Calculated properties

r2SCAN+rVV10 gives orthorhombic Sr2BiTaO6 (Pmm2, #25) an electron effective mass of 2.81 m0.